DFT results

When Au replacing Ga in wurtzite gallium nitride (#186) (charge +1, spin 3/2, about C3v symmetry, nucleus: Ga with 4 N at 1.93 to 1.96 Å, 3.25 Å from the atom with the most spin, mean of 3 alike) is calculated with r²SCAN on HSE06 geometries, the CQ(⁶⁹Ga) is 12.2 MHz and the net spin within the atom's Voronoi cell is 0.002 electrons. When a defect pair of Hf replacing Ga and a Ga-site vacancy in beta-gallium oxide (#12) (charge -1, spin 1/2, on the Ga site with 4 O at a mean 1.84 Å and the Ga site with 4 O at a mean 1.84 Å, about Cs symmetry, nucleus: Ga with 6 O at 1.93 to 2.11 Å, 1.99 Å from the atom with the most spin, mean of 2 alike) is calculated with HSE (remark: this charge is never the stable one), the CQ(⁶⁹Ga) is 10.7 MHz, the EFG asymmetry (Vxx − Vyy)/Vzz is 0.25, the net spin within the atom's Voronoi cell is -0.007 electrons, the local s-channel spin population (PAW-sphere projection) is -0.005 electrons, the PAW-sphere p spin population of the atom is -0.008 electrons and the d contribution to the site's PAW-sphere spin magnetisation is 0.001 electrons.